Simulation summary

Q: What does PET-OMAD-S (machine-learned potential) give for the (100) facet of intermetallic NbRuAl₂ (space group No. 119) (film thickness 7.9 Å)?
A: The specific surface energy is 1.93 J m-2.

Task: estimate the LDA result for Sb on the Mg site (Sb_Mg) in MgZnSiGeO₆ (space group No. 146) (1/4 substitution) (remark: doubtful: it includes the strain energy of another functional's geometry).
Answer: substitutional energy 8.14 eV

Q: What does PBE give for Al on the Si site (Al_Si) (next to 2 Pd, 4 Pt and 2 Si) in Pt₃PdGeSi₃ (space group No. 6) (doped with 16.7% aluminum)?
A: The lattice parameter a is 5.665 Å, the cell length b is 3.628 Å, the c lattice constant is 6.116 Å, the avg. dopant–NN distance (8 neighbors) is 2.651 Å and the atomic volume change ΔΩ/Ω0 is 0.234 %.

Q: What does PBEsol give for the (11-20) facet of Si₃CGe₂ (space group No. 156) (film thickness 5.5 Å)?
A: The E_vac − EF is 4.81 eV.

Q: What does PBEsol give for Te substituting for Se (site 3 of 5) in Cd3Hg3SSe5 (space group P3m1) (1 in 15)?
A: The substitutional energy is 0.46 eV.

Q: What does LDA give for an ultrathin sheet of ZrPtS₂Se₂ (space group No. 6) (1L)?
A: The computed smallest direct gap is 0.912 eV.

Q: What does r²SCAN+rVV10 give for SnPtS₂Se₂ (space group No. 10)?
A: The computed E_gap is 0.39 eV.

Q: What does PBE give for ordered Hf₀.₅Zr₀.₅Fe₂ (space group No. 187)?
A: The electronic DOS in a window of about ±0.4 eV centered on the Fermi energy is 0.982 states/eV per atom, the near-EF spin polarization is -10.35 % and the maximum local spin moment is 1.676 μ_B.